At the HSE06 ΔSCF on r2SCAN geometries level, a Zn atom (neighbours O at 1.90, 1.94 and 2.14 Å; H at 1.62 Å; nearest metal Ga at 3.05 Å; 1.62 Å from the defect) at interstitial H (charge -1; as H on metal; nearest metals Zn at 1.6 Å, In at 1.9 Å, Zn at 2.5 Å, Ga at 3.5 Å and Ga at 3.5 Å) in am-InGaZnO$_4$ (remark: not checked against measurements; a learned potential made the glass; usually not the lowest form at this charge; without the cell's charged background, about 0.2 eV higher per unit of positive charge) shows a Zn 2p core-level shift (CLS) from the mean Zn binding energy in the pristine film of -0.05 eV. According to HSE06 ΔSCF on r2SCAN geometries, a Zn atom (with a share of the trapped electrons; neighbours O at 1.90, 1.94 and 1.99 Å; nearest metal In at 2.54 Å; 2.31 Å from the defect) at interstitial H (charge -1; as a hydroxyl; nearest metals Zn at 2.3 Å, Zn at 2.5 Å, In at 2.6 Å, In at 2.6 Å and In at 2.8 Å) in amorphous In-Zn oxide (In:Zn = 1:2) (remark: not checked against measurements; a learned potential made the glass; it may ionize in a larger cell; metals trap two of the electrons, and in HSE06 such forms are almost never as stable as charge +1; includes a lasting rearrangement of the glass; without the cell's charged background, about 0.2 eV higher per unit of positive charge) has a Zn 2p core-level shift (CLS) from the mean Zn binding energy in the pristine film of -0.59 eV. According to r2SCAN ΔSCF, a Zn atom (neighbours O at 1.90, 1.91, 1.92 and 2.33 Å; nearest metal Zn at 2.76 Å; 2.14 Å from the defect) at an O vacancy (charge +2; the missing O was bonded to 1 Ga and 3 Zn; nearest metals Zn at 2.0 Å, Zn at 2.1 Å, Zn at 2.1 Å, Ga at 2.5 Å and Zn at 3.2 Å) in amorphous phase of In-Ga-Zn-O with 1:3:6 cation stoichiometry (remark: not checked against measurements; a learned potential made the glass; without the cell's charged background, about 0.2 eV higher per unit of positive charge) has a Zn 2p core-level shift (CLS) from the mean Zn binding energy in the pristine film of 0.10 eV. At the LAK ΔSCF on r2SCAN geometries level, the nearest metal to an H on metal at an O vacancy holding two H (charge 0) in a-Ga-Zn-O (cation ratio Ga:Zn = 1:5) (remark: not checked against measurements; a learned potential made the glass; most sites include a lasting rearrangement of the glass) shows a highest Zn 2p core-level shift among 10 Zn sites, relative to the mean Zn 2p binding energy of the defect-free film of 0.66 eV and a 1σ spread of the Zn 2p core-level binding-energy shift over 10 sites where that atom is Zn of 0.32 eV. At the r2SCAN ΔSCF level, a Zn atom (neighbours O at 1.91, 2.00, 2.07 and 2.41 Å; H at 1.65 Å; nearest metal Zn at 2.86 Å; 1.65 Å from the defect) at an O vacancy with one H 3.7 Å away (charge -1; as H on metal; the missing O was bonded to 4 Zn; the metals nearest to the vacant site are Zn at 1.3 Å, Zn at 1.7 Å, Zn at 1.7 Å, Zn at 2.8 Å and In at 3.3 Å) in a-In-Zn-O (cation ratio In:Zn = 1:3) (remark: not checked against measurements; a learned potential made the glass; it may ionize in a larger cell; metals trap two of the electrons, and in HSE06 such forms are almost never as stable as charge +1; includes a lasting rearrangement of the glass; without the cell's charged background, about 0.2 eV higher per unit of positive charge) shows a Zn 2p core-level shift (CLS) from the mean Zn binding energy in the pristine film of -0.25 eV.